First-principles data

| formula | space group | method | remark | energy of formation [eV/atom] | experiment |
|---|---|---|---|---|---|
| zinc-blende AlP | F-43m | RPA@r²SCAN | - | -0.82 | formation enthalpy -166.5 kJ/mol (single crystal, 298 K) |
| As3 In5 Sb2 | Imm2 | PET-MAD-S 1.6 (machine-learned potential) | - | -0.31 | - |
| Cu2 Sb1 Te1 | Amm2 | OFR2 | - | 0.04 | - |
| Pb₇C₃ (lead carbide) | Imm2 | PBEsol | - | 1.01 | - |
| Au4PdSn3 | Pmm2 | r²SCAN+SOC | - | -0.08 | - |
| Cl2 I2 Rb1 S1 Ta1 | C2 | LDA | - | -1.39 | - |
| SnSeTe | P63mc | rVV10 | doubtful: it relaxed to a cell whose proportions differ from the given one's by over 8% | -0.16 | - |
| Cl1 Cu2 I3 Zn1 | Cm | PBEsol | - | -0.54 | - |